Calculated properties

[DFT-HSE06] PtAg₂Hg₂Cu₃ (Pmmm) (remark: doubtful: it includes the strain energy of another functional's geometry): mixing enthalpy with respect to Pmmm PtHg₄Cu₃ and Pmmm PtAg₄Cu₃ = -28.46 meV atom⁻¹
[DFT-HSE06] PtAg₃HgCu₃ (Pmmm) (remark: doubtful: it includes the strain energy of another functional's geometry): mixing enthalpy with respect to Pmmm PtHg₄Cu₃ and Pmmm PtAg₄Cu₃ = -9.082 meV atom⁻¹